With r2SCAN+rVV10, we obtain for AgTaSb2Te6 (space group P1) a formation energy of -0.14 eV/atom.

With r²SCAN, we obtain for Sr2IrO5 (space group Pnma) a formation energy of -2.06 eV/atom.